Calculated properties

| formula | case | functional | remark | result |
|---|---|---|---|---|
| F-43m 3C-SiC with 1.56% Be occupancy of the Si site (7.6×10²⁰ cm⁻³) | neutral dopants in a periodic supercell, lattice constants fixed at the undoped r2SCAN values, 3m site symmetry, without SOC | LAK on r2SCAN geometries | not checked against measurements; another form is close in energy, and other methods may prefer it | total magnetic moment per dopant 1.09 μB; Be magnetic moment 0.04 μB; magnetic moment μ_NN on the neighbors of Be 0.42 μB |
| 2H-WSe2 (P63/mmc) with a substitutional Re_W density of 3.2×10²⁰ cm⁻³ (2% of the W sublattice) | bulk, neutral dopants in a periodic supercell, pristine r2SCAN+rVV10 lattice constants, C2v site symmetry, SOC neglected | LAK on r2SCAN+rVV10 geometries | not checked against measurements; another form is close in energy, and other methods may prefer it | total magnetic moment per dopant 1 μB; Re magnetic moment 0.58 μB; magnetic moment μ_NN on the neighbors of Re 0.06 μB |
| HfS2 (P-3m1) with P on 1.04% of the S sites (3.1×10²⁰ cm⁻³) | bulk layered crystal, periodic array of neutral dopants, at the undoped r2SCAN+rVV10 lattice, no spin-orbit coupling | r2SCAN on r2SCAN+rVV10 geometries | not checked against measurements | total magnetic moment per dopant 1 μB; P magnetic moment 0.30 μB; magnetic moment μ_NN on the neighbors of P 0.03 μB |
| 2H-MoS2 (P63/mmc) with Br on 1% of the S sites (3.7×10²⁰ cm⁻³) | bulk layered crystal, periodic array of neutral dopants, at the undoped r2SCAN+rVV10 lattice, site symmetry m, no spin-orbit coupling | TASK on r2SCAN+rVV10 geometries | not checked against measurements; another form is close in energy, and other methods may prefer it | total magnetic moment per dopant 1 μB; Br magnetic moment 0.06 μB; magnetic moment μ_NN on the neighbors of Br 0.93 μB |